[PBEsol] SiO2: α-quartz with 2 O removed, structure a9a4ad: energy change from the start = -0.18 eV
[PBEsol] Si: the Si(001) surface with 1 C and 2 O added, structure 8a34e6: energy change from the start = -0.07 eV
[PBEsol] ZrO2: monoclinic ZrO2 with 1 Cl, 1 Nb and 1 O added, and 1 Zr removed, structure dcb401: energy change from the start = -0.05 eV
[PBEsol] C: diamond with 3 C removed, in charge state −1, structure 1a3510: energy change from the start = 1.48 eV
[PBEsol] HfO2: polar orthorhombic HfO2 with 1 La and 2 O added, and 1 Hf removed, in charge state −1, structure 27982c: energy change from the start = -0.23 eV
[PBEsol] Al2O3: α-Al2O3 with 1 C and 1 N added, and 1 Al and 2 O removed, structure ac2a6a: energy change from the start = -1.16 eV
[PBEsol] In2O3: In2O3 with 2 F and 1 H added, in charge state −1, structure 5e51e2: energy change from the start = 0.88 eV
[PBEsol] AlN: AlN with 1 C and 3 O added, and 1 Al and 2 N removed, in charge state −1, structure f61543: energy change from the start = -6.86 eV
[PBEsol] TiN: the TiN(001) surface with 1 Cl, 1 O and 1 H added, and 1 Ti removed, structure ea5ec0: energy change from the start = 1.13 eV
[PBEsol] Ge: germanium with 2 C and 1 P added, and 4 Ge removed, in charge state +1, structure 2f3612: energy change from the start = 0.68 eV
[PBEsol] MgO: MgO with 1 B and 2 H added, and 1 Mg removed, in charge state +1, structure f500dc: energy change from the start = -3.44 eV
[r2SCAN] GaN: GaN with 2 Mg added, and 2 Ga and 1 N removed, in charge state −1, structure d4ff64: energy change from the start = -0.89 eV